Computed values

optB86b-vdW predicts that a neutral Si monovacancy (V_Si) (site 1 of 6) in ordered Si0.5Ge0.5 in Cm, #8 (36-atom simulation cell) has a calculated gap between filled and empty levels of 0.000 eV. GGA-PBEsol gives the neutral Al self-interstitial (Al_i) in Ga2AlP3 in P-1, #2 (24-atom simulation cell) a calculated gap between filled and empty levels of 0.000 eV. HSE06 hybrid DFT predicts that substitutional Sb on the Sn site (Sb_Sn) in rhombohedral K2Sn2O3 (on 1 of 8 sublattice sites) has a calculated gap between filled and empty levels of 0.000 eV and a largest spin moment on one atom of 0.122 μB. PBE+D3 gives substitutional Zn on the Ga site (Zn_Ga) (site 1 of 4) in ordered Ga0.5Al0.5As0.5Sb0.5 in P3m1, #156 (on 1 of 12 sublattice sites) a calculated gap between filled and empty levels of 0.000 eV. revTPSS gives substitutional Ge on the As site (Ge_As) (site 1 of 2) in Ga3As2Sb in P3m1, #156 (on 1 of 8 sublattice sites) a calculated gap between filled and empty levels of 0.000 eV. HSE06@PBE predicts that a neutral Se monovacancy (V_Se) (site 2 of 3) in ordered In0.5Ga0.5S0.25Se0.75 in P3m1, #156 (+1% biaxial strain in the (0001) plane of the ordered structure, 32-atom supercell) has a calculated gap between filled and empty levels of 0.360 eV. PBE+D4 gives ordered In0.5Al0.5P0.5Sb0.5 in R3m, #160 a calculated gap between filled and empty levels of 0.170 eV. PBE0@PBE predicts that substitutional F on the O site (F_O) (site 1 of 4) in ordered Ge0.5Si0.5O2 in P21, #4 (on 1 of 16 sublattice sites) has a calculated gap between filled and empty levels of 2.766 eV, a net spin moment of the cell of 1 μB and a largest spin moment on one atom of 0.219 μB. PBE0 predicts that a neutral Te monovacancy (V_Te) (site 1 of 4) in ordered Sn0.2Ge0.8S0.2Te0.8 in Cm, #8 (30-atom simulation cell) has a calculated gap between filled and empty levels of 0.667 eV. GGA-PBEsol gives a neutral Cu monovacancy (V_Cu) in Cu2PtWO6 in R-3, #148 (40-atom simulation cell) a calculated gap between filled and empty levels of 0.000 eV. GGA-PBE predicts that a neutral B monovacancy (V_B) in lithium borocarbide in P63/mmc, #194 (54-atom simulation cell) (remark: doubtful: the moment doesn't fit the electron count, so bands are partly filled on this k-mesh) has a calculated gap between filled and empty levels of 0.000 eV. PBEsol+D3 predicts that a neutral N interstitial (N_i) in trigonal selenium (27-atom simulation cell) has a calculated gap between filled and empty levels of 0.000 eV. DFT-LDA gives substitutional Ge on the N site (Ge_N) in ordered Sc0.5In0.5N in R-3m, #166 (+1.2% equibiaxial strain in (0001) ∥ cubic {111}, replacing 1 in every 14) a calculated gap between filled and empty levels of 0.000 eV. optB86b-vdW gives substitutional Al on the Cd site (Al_Cd) in cadmium oxide in F-43m, #216 (on 1 of 16 sublattice sites) a calculated gap between filled and empty levels of 0.000 eV. HSEsol gives a neutral H interstitial (H_i) in carbon in Fmmm, #69 (24-atom simulation cell) a calculated gap between filled and empty levels of 0.000 eV and a largest spin moment on one atom of 0.133 μB. PBE+D3(BJ) gives neutral Se on the Te site (Se_Te) (6-fold site) in ordered Sb2Se1.5Te1.5 in P-1, #2 (30-atom simulation cell) (remark: doubtful: the k-points may have missed a band edge, or a crossing of bands) a calculated gap between filled and empty levels of 0.188 eV. GGA-PBE gives a neutral Si monovacancy (V_Si) (site 9 of 13) in GeSi13 in R3m, #160 (42-atom simulation cell) (remark: doubtful) a calculated gap between filled and empty levels of 0.000 eV. HSE06 hybrid DFT gives substitutional Ti on the In site (Ti_In) in ordered In0.25Ga0.5Al0.25As in P-4m2, #115 (on 1 of 4 sublattice sites) a calculated gap between filled and empty levels of 1.392 eV, a net spin moment of the cell of 1 μB and a largest spin moment on one atom of 0.820 μB. AM05 predicts that ordered CoGe0.25Si0.75 in R3, #146 has a calculated gap between filled and empty levels of 0.000 eV. r2SCAN meta-GGA gives a neutral Sn monovacancy (V_Sn) (site 3 of 3) in ordered Sn0.3Ge0.6Si0.1 in Cm, #8 (30-atom simulation cell) a calculated gap between filled and empty levels of 0.000 eV. DFT-LDA predicts that a neutral Mo vacancy (next to 6 Se) in MoSSe in P-6m2 (24-atom cell) has a calculated gap between filled and empty levels of 0.018 eV. HSE03 predicts that a neutral Si vacancy (site 2 of 8) in GeSi2 in Cm (36-atom cell) (remark: doubtful: the moment doesn't fit the electron count, so bands are partly filled on this k-mesh) has a calculated gap between filled and empty levels of 0.000 eV, a net spin moment of the cell of 0.504 μB and a largest spin moment on one atom of 0.152 μB. DFT-LDA gives a neutral Se vacancy (site 5 of 6) in InSb3Se6 in Cm (30-atom cell) a calculated gap between filled and empty levels of 0.147 eV. DFT-LDA gives a neutral F monovacancy (V_F) (2-fold site) in Y3SiF5 in P-62m, #189 (27-atom simulation cell) a calculated gap between filled and empty levels of 0.000 eV.